Calculated properties

IrNi3Si4 [Pmc21] by SevenNet-l3i5 (machine-learned potential) -> arithmetic mean of the Voigt and Reuss shear moduli 49.65 GPa, Young's modulus (Voigt–Reuss–Hill average) 136.0 GPa, Poisson's ratio (Hill) 0.369, longitudinal acoustic velocity (polycrystalline average) 5.564 km/s, transverse wave speed c_T in a polycrystalline solid 2.533 km/s, Debye temperature (elastic) 362.6 K
tetragonal MoO6Se [P4/mmm] by PET-MAD-S 1.6 (machine-learned potential) -> arithmetic mean of the Voigt and Reuss shear moduli 129.8 GPa, Young's modulus (Voigt–Reuss–Hill average) 308.8 GPa, elastic stiffness constant C11 497.9 GPa, elastic stiffness constant C12 14.90 GPa, elastic stiffness constant C13 -2.02 GPa, elastic stiffness constant C33 476.4 GPa